With r²SCAN on r²SCAN+rVV10 geometries, we obtain for the Zr_Nb defect at the (112̄0) 180° domain wall in R3c LiNbO₃ (Y wall, defect charge -1, fractional position (0, 0, 0) in the non-polar parent's rhombohedral cell, areal density one defect per 82 Å²) (remark: not checked against measurements; uncorrected for its images' field, which can attract the wall) a domain-wall binding energy of the defect (positive = bound) of 0.077 eV and an absolute difference in defect energy between the two domains of 0.001 eV.

Calculations on a hydrogen ion (proton) bound to O at the 180° ferroelectric domain wall on (110) in polar orthorhombic (Pca2₁) HfO₂ (with the tetragonal pattern reversed and the polar layers in register, charge +1, defect at (0.25, 0.75, 0.25) of the non-polar parent's cell, 3-fold O site, one defect per 73 Å² of wall) with r²SCAN on r²SCAN+rVV10 geometries (remark: not checked against measurements; uncorrected for its images' field, which can attract the wall) yield a domain-wall binding energy of the defect (positive = bound) of 0.155 eV and an absolute difference in defect energy between the two domains of 0.001 eV.

With PBEsol on r²SCAN+rVV10 geometries, we obtain for Al in place of Zr paired with a vacancy of O at the 180° domain wall on (100) in polar orthorhombic (Pca21) ZrO2 (with the tetragonal pattern kept and the polar layers in register, charge +1, defect at (0, 0, 0) and (0.25, -0.25, 0.25) of the non-polar parent's cell, 3-fold O site, one defect per 51 Å² of wall) (remark: not checked against measurements; the defect partly reverses its neighbours; the wall slides freely from some places; the fixed cell favours places midway through a step; uncorrected for its images' field, which can attract the wall) a domain-wall binding energy of the defect (positive = bound) of 0.184 eV.

Calculations on Yb_Al at the 180° (101̄0) domain wall in wurtzite AlN (IDB* (zigzag) domain wall, total defect charge q = 0, one per 93 Å² of wall area) with r²SCAN on r²SCAN+rVV10 geometries (remark: not checked against measurements) yield a domain-wall binding energy of the defect (positive = bound) of 0.031 eV and an absolute difference in defect energy between the two domains of 0.000 eV.

With PBEsol on r²SCAN+rVV10 geometries, we obtain for paired Al_Hf and V_O at the 180° DW on (110) in o-Hf₀.₅Zr₀.₅O₂ (Pca2_1) (tetragonal mode changes sign, polar-layer registry maintained, [001] cation ordering in alternating layers, defect charge +1, coordinates (0, 0, 0) and (0.25, -0.25, 0.25) referred to the paraelectric parent cell, 3-fold coordinated oxygen position, one complex in 74 Å² of wall) (remark: not checked against measurements; uncorrected for its images' field, which can attract the wall) a domain-wall binding energy of the defect (positive = bound) of 0.607 eV and an absolute difference in defect energy between the two domains of 0.000 eV.

With LDA on r²SCAN+rVV10 geometries, we obtain for Gd_Zr at the 180° domain wall on (100) in polar orthorhombic ZrO₂ (space group Pca2_1) (with the tetragonal pattern reversed and the polar layers in register, charge -1, defect at (0, 0, 0) of the non-polar parent's cell, one defect per 51 Å² of wall) (remark: not checked against measurements; uncorrected for its images' field, which can attract the wall) a domain-wall binding energy of the defect (positive = bound) of 0.157 eV and an absolute difference in defect energy between the two domains of 0.000 eV.

Calculations on magnesium replacing aluminum paired with oxygen replacing nitrogen at the 180-degree domain wall on (101̄0) in wurtzite AlN ({10-10} inversion domain boundary, IDB* structure, charge state q = 0, defect at (0.333, 0.667, 0) and (-0.333, 0.333, 0) in fractions of the nonpolar parent cell, defect coverage one per 93 Å²) with r²SCAN+rVV10 (remark: not checked against measurements) yield a domain-wall binding energy of the defect (positive = bound) of 0.208 eV and an absolute difference in defect energy between the two domains of 0.000 eV.

With r²SCAN on r²SCAN+rVV10 geometries, we obtain for C_N at the 180° (213̄0) domain wall in wurtzite AlN (stepped IDB* (a kink each 2½ cells), propagating through movement of those kinks, net defect charge -1, one defect in each 123 Å² of wall) (remark: not checked against measurements; uncorrected for its images' field, which can attract the wall) a domain-wall binding energy of the defect (positive = bound) of 0.015 eV and an absolute difference in defect energy between the two domains of 0.000 eV.

With r²SCAN+rVV10, we obtain for an O vacancy at the 180° domain wall on (112̄0) in wurtzite ZnO (armchair-oriented inversion boundary, net defect charge +2 e, 116 Å² of interface per defect) (remark: not checked against measurements; uncorrected for its images' field, which can attract the wall) a domain-wall binding energy of the defect (positive = bound) of 0.196 eV and an absolute difference in defect energy between the two domains of 0.000 eV.

With r²SCAN+rVV10, we obtain for N_O at the 180° domain wall on (010) in polar orthorhombic Hf₀.₅Zr₀.₅O₂ (space group Pca2_1) (with the tetragonal pattern reversed and the polar layers in register, which is locally Pbca, cations ordered in planes that alternate along c, at +1% biaxial strain across the polar axis, charge -1, defect at (0.25, 0.25, 0.25) of the non-polar parent's cell, 4-fold O site, one defect per 53 Å² of wall) (remark: not checked against measurements; uncorrected for its images' field, which can attract the wall) a domain-wall binding energy of the defect (positive = bound) of 0.021 eV and an absolute difference in defect energy between the two domains of 0.005 eV.

Calculations on paired La_Hf and V_O at the 180° DW on (010) in o-HfO₂ (Pca2_1) (for a complex in the +1 charge state at (0, 0, 0) and (-0.25, -0.25, 0.25) of the nonpolar parent cell, 3-fold oxygen site, one complex per 53 Å² of Pbca-like wall, tetragonal distortion inverted, polar layers in registry) with PBEsol on r²SCAN+rVV10 geometries (remark: not checked against measurements; uncorrected for its images' field, which can attract the wall) yield a domain-wall binding energy of the defect (positive = bound) of -0.013 eV and an absolute difference in defect energy between the two domains of 0.000 eV.

Calculations on Sr_Hf at the 180° domain wall on (010) in polar orthorhombic Hf₀.₅Zr₀.₅O₂ (space group Pca2_1) (cation-ordered (planes alternating along c), tetragonal pattern and polar-layer alignment preserved, q = -2 defect at (0, 0, 0) referred to the nonpolar parent cell, 53 Å² of boundary per defect) with HSE06 on r²SCAN+rVV10 geometries (remark: not checked against measurements; the wall slides freely from some places; the wall is held partway through a step, so it depends on the defects' spacing; uncorrected for its images' field, which can attract the wall) yield a domain-wall binding energy of the defect (positive = bound) of 0.195 eV.

With r²SCAN+rVV10, we obtain for Gd_Hf at the 180° domain wall on (110) in polar orthorhombic Hf₀.₅Zr₀.₅O₂ (space group Pca2_1) (with the tetragonal pattern reversed and the polar layers in register, cations ordered in planes that alternate along c, charge -1, defect at (0.5, 0.5, 0) of the non-polar parent's cell, one defect per 74 Å² of wall) (remark: not checked against measurements; uncorrected for its images' field, which can attract the wall) a domain-wall binding energy of the defect (positive = bound) of 0.169 eV and an absolute difference in defect energy between the two domains of 0.000 eV.

With r²SCAN on r²SCAN+rVV10 geometries, we obtain for a vacancy of N at the 180° domain wall on (10-10) in wurtzite AlN (the zigzag inversion boundary IDB*, at +4% biaxial strain across the polar axis, charge +1, one defect per 94 Å² of wall) (remark: not checked against measurements; uncorrected for its images' field, which can attract the wall) a domain-wall binding energy of the defect (positive = bound) of 0.156 eV and an absolute difference in defect energy between the two domains of 0.000 eV.

Calculations on Fe_Al at the 180° (101̄0) domain wall in wurtzite AlN (IDB* (zigzag) domain wall, total defect charge q = 0, one per 93 Å² of wall area) with r²SCAN+rVV10 (remark: not checked against measurements) yield a domain-wall binding energy of the defect (positive = bound) of 0.021 eV and an absolute difference in defect energy between the two domains of 0.000 eV.

With PBEsol on r²SCAN+rVV10 geometries, we obtain for magnesium replacing gallium paired with oxygen replacing nitrogen at the 180-degree domain wall on (213̄0) in wurtzite GaN (IDB* with kinks 2.5 u.c. apart, migration step = shift of the existing kinks, q = 0, r1 = (0.333, 0.667, 0), r2 = (-0.333, 0.333, 0) (fractional, nonpolar parent cell), A_wall = 87 Å² per defect) (remark: not checked against measurements) a domain-wall binding energy of the defect (positive = bound) of 0.239 eV and an absolute difference in defect energy between the two domains of 0.000 eV.